CaPtAuIn2 (P4/nmm) was studied in r2SCAN, where its shortest Pt–In bond length equals 2.61 Å, its shortest Au–In bond length equals 2.75 Å and its shortest Ca–Pt bond length equals 3.37 Å.
silver fluoride (AgF3) (P6122, no. 178) was studied in r2SCAN, where its shortest Ag–F bond length equals 1.90 Å.